Calculated properties

Calculations on cubic NiRu₂ in Fm3̄m with RPBE yield an E_form of 0.81 eV atom⁻¹. Calculations on cubic BiTiBaNaO₆ in F4̄3m with DFT (r2SCAN) (remark: doubtful: it includes the strain energy of another functional's geometry) yield an E_form of -2.30 eV atom⁻¹. With vdW-DF-C09, we obtain for cubic perovskite lead hafnium oxide an E_form of -2.77 eV atom⁻¹. With DFT-LDA, we obtain for hexagonal WFeN₂ in P6̄m2 (remark: doubtful: it includes the strain energy of another functional's geometry) an E_form of -0.59 eV atom⁻¹. Calculations on tetragonal CuCaS₂ in P4/mmm with WC yield an E_form of -1.15 eV atom⁻¹. With DFT (PBE), we obtain for tetragonal Cu₅Ni₄BaGe₄ in I4/mcm an E_form of -0.20 eV atom⁻¹. Calculations on Pt7PdGeSi7 in Pm with rev-vdW-DF2 (remark: doubtful: it includes the strain energy of another functional's geometry) yield an E_form of -0.58 eV atom⁻¹. With PET-MAD-S 1.6+D3(BJ) (machine-learned potential), we obtain for AlBNP in P-6m2 an E_form of -0.55 eV atom⁻¹. Calculations on tetragonal lead zirconate titanate 50/50 (Pb₂ZrTiO₆) in P4/mmm with DFT (PBEsol) (remark: doubtful: it includes the strain energy of another functional's geometry) yield an E_form of -2.40 eV atom⁻¹. With DFT (PBE), we obtain for monoclinic AlGa₅N₆ in Cm (remark: doubtful: it includes the strain energy of another functional's geometry) an E_form of -0.74 eV atom⁻¹. With r2SCAN+rVV10, we obtain for hexagonal ReWS₄ in P6̄m2 (remark: doubtful: it includes the strain energy of another functional's geometry) an E_form of -0.67 eV atom⁻¹. With PET-OMat-S (machine-learned potential), we obtain for orthorhombic CoFe₅Mn₂ in Amm2 an E_form of 0.05 eV atom⁻¹.